PBEsol on rescaled r²SCAN geometries predicts that a free-standing (111) nanofilm (thickness 0.71 nm) of Au [#225] (slab of 3 atomic layers, ordered Cl adlayer (6.8 atoms/nm²) on the top surface) (remark: not checked against measurements; the adsorbed atoms are so close that they probably repel and overlap) has an adsorption energy per Cl atom (against ½ Cl2, negative if bound, without zero-point energy) of -0.62 eV. r²SCAN gives a free-standing 1.09 nm thick (112) film of NbP [I41md] (10 atomic layers, unlike faces with the top one Nb-terminated, with 3.4 Cl atoms/nm² adsorbed in an ordered layer on the top face) (remark: not checked against measurements; magnetic here, unlike the bulk, perhaps spuriously) an adsorption energy per Cl atom (against ½ Cl2, negative if bound, without zero-point energy) of -3.32 eV.